According to r2SCAN, AgInGa<sub>6</sub> (Pmm2) has a permittivity at 633 nm (ε1) of -35 and a permittivity at 633 nm (ε2) of 37.